amorphous oxide of In and Zn in the atomic ratio 1:2, Zn atom (bonded to 5 O at 2.09 to 2.27 Å), pristine, quenched model 5 by HSE06 on r2SCAN geometries (remark: such values missed their lab check; a learned potential made the glass) => ⁶⁷Zn NMR quadrupolar coupling parameter C_Q 19.2 MHz
the gas-phase dissociative electron attachment e⁻ + ScCl2(OSiMe3) → ScCl(OSiMe3) + Cl⁻ by B2GP-PLYP-D3(BJ)//ωB97X-D3(BJ) (remark: not checked against measurements) => thermochemical threshold at 0 K 1.77 eV
gaseous Sc(vinyl)3, name: trivinylscandium by binary-encounter-Bethe (BEB) theory on Hartree-Fock orbitals with an ωB97M-V threshold (remark: not checked against measurements) => electron-impact ionization rate constant (Maxwellian EEDF, Te = 2 eV) 8e-16 m³/s, electron-impact ionization rate constant (Maxwellian EEDF, Te = 3 eV) 5.5e-15 m³/s, electron-impact ionization rate constant (Maxwellian EEDF, Te = 5 eV) 3.1e-14 m³/s, electron-impact ionization rate constant (Maxwellian EEDF, Te = 10 eV) 1.4e-13 m³/s
V-doped 3C-SiC (F-43m) with 3.12% of the C sites substituted (1.5×10²¹ cm⁻³), ordered doping, neutral 3m-symmetry centers, lattice parameters constrained to undoped r2SCAN values, excluding spin-orbit coupling by HSE06 on r2SCAN geometries (remark: not checked against measurements; the conduction band edge is ill-defined) => shift on doping of the fourth-lowest level into which the conduction band edge splits (majority spin) 0.708 eV, spectral weight of the fourth-lowest level into which the conduction band edge splits (majority spin) 17 %
Rh(111) (clean surface), Cl atom (in Cl2MoO; bonded to Mo) of reacted MoOCl4 (split into Cl2MoO (on Rh) and 2 × Cl (on Rh)), 1.01 nm⁻² coverage by r2SCAN ΔSCF on r2SCAN+rVV10 geometries (remark: not checked against measurements; other products may be lower) => Cl 2p3/2 binding energy shift relative to Cl bonded to Mo in gas-phase MoOCl4 (work function of the adsorbate-free surface added) -2.46 eV, Cl 2p3/2 BE shift, initial-state part (adsorbate-free surface WF added, reference: Cl bonded to Mo in gas-phase MoOCl4) -0.42 eV, electronic relaxation part of the work-function-corrected chlorine 2p3/2 XPS shift vs. Cl attached to Mo in MoOCl4 vapour (Φ of the adsorbate-free surface added) -2.04 eV
gas-phase oxidative-addition pathway from Mo(C6H6)(CO)2 + HCl to MoH(C6H6)Cl(CO)2 by r2SCAN-D4//ωB97X-D3(BJ) (remark: the same calculation in ωB97M-V missed its lab check on transition metals' reaction enthalpies; the path may end in a higher isomer of the product) => ΔH_rxn at 298 K -153.3 kJ/mol
GeS2 (amorphous), one triplet O2 molecule, at the bottleneck of one simulation cell, centered 2.62 Å from the nearest atom of the unperturbed glass, shortest guest–host contact O···S 2.84 Å by PBE0-D3(BJ) on r2SCAN+rVV10 geometries (remark: not checked against measurements; a learned potential made the glass; the search can miss sites where the gas takes an electron or reacts; the top is approximate, as no saddle converged) => percolation barrier for permeation through the glass, measured from the free gas 0.31 eV, overall diffusion barrier along the optimal minimum-energy path (MEP) through the glass, referenced to the lowest-energy site 0.53 eV
SiO2 on Si0.5Ge0.5(001) strained to the silicon lattice, Si dangling bond (backed by two Si and one Ge, a centre of the Pb family) near the interface, 0.9 Å into the Si0.5Ge0.5 from interface 1, total charge 0, reaction: Si• + HCl → Si-Cl + H by LC-ωPBE (remark: one path at one site in one model; the released atom ends up bonded, not free; the products have a lower arrangement; not checked against measurements) => energy difference between final and initial states, E_f − Ei -0.29 eV
o-phase Hf0.5Zr0.5O2(100) on an amorphous SiO2 layer, O atom (bonded to 2 Si at 1.59 Å with an angle of 145°; 4.7 Å from the defect's centre; 5.8 Å into the amorphous SiO2 from the other interface) at an O vacancy (charge 0; 3.0 Å into the amorphous SiO2 from the interface) in a stack by PBEsol ΔSCF on HSE06 geometries (remark: atoms' shifts narrowly missed their lab check; one small model of the interface; the alloy is an ordered stand-in) => change in the same atom's O 1s binding energy on introducing the defect -0.06 eV, initial-state term of ΔEB(O 1s) relative to the same atom in the defect-free model -0.04 eV, final-state (screening) contribution to the O 1s binding energy shift relative to the same atom in the defect-free structure -0.02 eV
vacancy on the P site near the interface of Al2O3 and In-terminated InP (001), 1.9 Å into the InP from interface 2, the lower cation-terminated (001) face of InP against Al2O3, at a site bonded to 4 In by r2SCAN (remark: one site in one model; one charge is only metastable; the defect moves or rebonds away from this site; includes a wider rearrangement of the stack; the same calculation in HSE06 missed its lab check) => (+1/0) charge transition level above the VBM of InP 1.45 eV
gas-phase protolysis ScCp2Cl + HBr → ScCp2Br + HCl by r2SCAN-D4//ωB97X-D3(BJ) (remark: the same calculation in ωB97M-V missed its lab check on transition metals' reaction enthalpies) => ΔH_rxn at 298 K -4.1 kJ/mol
wurtzite GaN in P63mc, Mn on Ga's site next to a vacancy of N, charge +1, spin 2, about Cs symmetry, nucleus: Ga with 4 N at 1.94 to 1.96 Å, 3.13 Å from the atom with the most spin, mean of 2 alike by r2SCAN on HSE06 geometries (remark: the isotropic part lacks core polarization; in a test radical the isotropic part was over 25% off the all-electron value) => ⁶⁹Ga isotropic hyperfine coupling 19.1 MHz, ⁶⁹Ga anisotropic hyperfine parameter b (A∥ = a + 2b) 1.16 MHz